compound; case; functional; remark; result
two-atom system of uncharged Ne and Al in free space; lowest-energy spin-unrestricted solution found; scalar-relativistic r²SCAN; -; "difference between the numbers of majority- and minority-spin electrons at 2.6 Å 1; difference between the numbers of majority- and minority-spin electrons at 2.8 Å 1; difference between the numbers of majority- and minority-spin electrons at 3 Å 1"
the gas-phase reaction B(NEtMe)3 + HF → BF(NEtMe)2 + HNEtMe; -; PBE0-D3(BJ); not checked against measurements; "reaction enthalpy ΔH_r at T = 298 K -61.4 kJ mol⁻¹; ΔrS(298 K, 1 bar) 54 J/(mol K)"
a-InGaZnO4 at a low density of 5.24 g/cm³; "O atom (of a hydroxyl; neighbours Ga at 2.02 Å (which has 5 O), In at 2.06 Å (5 O); H at 0.981 Å; 0.98 Å from the defect) at interstitial H (charge +1; as a hydroxyl; nearest metals Ga at 2.5 Å, Ga at 2.6 Å, Zn at 2.6 Å, In at 2.7 Å and Ga at 2.9 Å)"; r²SCAN ΔSCF; "a learned potential made the glass; without the cell's charged background, about 0.2 eV higher per unit of positive charge"; core-electron binding energy shift ΔCEBE of O 1s from the O mean in the defect-free film 0.95 eV
reaction of adsorbed SiCl with adsorbed H to give adsorbed HCl and adsorbed Si on the Si-terminated (112) surface of tetragonal MoSi2; -; harmonic transition-state theory on optB88-vdW//rev-vdW-DF2; "the same calculation in rev-vdW-DF2 missed its lab check on barriers; the surface itself rearranges"; "common logarithm of the rate constant of the forward reaction in s⁻¹ per site, at 200 °C and unit coverages -2.1; common logarithm of the rate constant of the forward reaction in s⁻¹ per site, at 300 °C and unit coverages 0.6; common logarithm of the rate constant of the forward reaction in s⁻¹ per site, at 400 °C and unit coverages 2.6; log10 of the reverse rate coefficient in s⁻¹ per surface site at 300 °C, for unit coverages of the reacting species 9.5"
As_Co in CoSi2(110) (Co/Si-terminated, site depth 1.9 Å); -; rev-vdW-DF2; "this method missed its lab check on pure metals; metastable, as a structure with a displaced host atom lies lower"; "incorporation energy of As in place of Co (As supplied by gaseous AsH3 minus 3/2 H2, removed atom added to the ferromagnetic Co crystal) 1.36 eV; impurity segregation energy, E(this site) − E(same site type 3.8 Å deep) -0.22 eV"
Mn adatom on freestanding perfect graphene, biaxially stretched by 6%; -; HSE06+rVV10 on r²SCAN+rVV10 geometries; "not checked against measurements; assumes that the spin changes freely"; penetration barrier through the sheet from the landing site 3.45 eV
fluorinated bixbyite In2O3(111), with 3.4 bridging F per nm², after adsorbing 2.3 HF per nm²; 1.78 nm² cell; r²SCAN+rVV10; "a rebuilt layer, which a real surface needn't reach; from a provisional projection"; "average ICOHP of intact back bonds to F and O before modification, for surface In that bonds to 1 added F -3.48 eV; bond-averaged ICOHP after surface treatment for the surviving backbonds to F and O of a surface In atom with 1 newly attached F -3.37 eV"
gas-phase dissociative ionization e⁻ + SiH(OEt)3 → SiH(OEt)2⁺ + OEt + 2 e⁻; -; B2GP-PLYP-D3(BJ)//ωB97X-D3(BJ); "not checked against measurements; a structure keeps a stray imaginary mode"; thermodynamic threshold energy at 0 K 11.28 eV